Calculated properties

MgCd2ZnTe4 (Cm) was studied in DFT (LDA), where its cell volume per atom equals 31.8 A^3/atom.